Calculated properties

When LiVN2 in I-42d, #122 is calculated with r²SCAN, the atomic volume is 11.2 Å^3/atom. When MnPtCl6 in R-3 is calculated with r²SCAN, the atomic volume is 22.1 Å^3/atom. We ran r²SCAN on K2EuIO6 in Fm-3m, #225 and found that its atomic volume is 14.4 Å^3/atom. We ran r2SCAN+rVV10 on V2(PO4)N in Fdd2, #43 and found that its atomic volume is 11.2 Å^3/atom. We ran rev-vdW-DF2 on CsNaBaO2 in P-3m1, #164 and found that its atomic volume is 22.3 Å^3/atom. When Lu2O2Te in I4/mmm, #139 is calculated with r2SCAN+rVV10, the atomic volume is 17.8 Å^3/atom. We ran r²SCAN on VSO4 in Cmcm, #63 and found that its atomic volume is 11.4 Å^3/atom. We ran r²SCAN on Bi2Ge2Te5 in P3m1, #156 and found that its atomic volume is 32.4 Å^3/atom. We ran GGA-PBE on CuCl9 in R-3, #148 and found that its atomic volume is 35.9 Å^3/atom. When Li2CoS2 in Fdd2 is calculated with r²SCAN, the atomic volume is 17.0 Å^3/atom. When NiV3S6 in P-1, #2 (no spin) is calculated with r²SCAN, the atomic volume is 15.6 Å^3/atom. We ran GGA-PBE on Ni5Co4S8 in F-43m, #216 and found that its atomic volume is 14.6 Å^3/atom.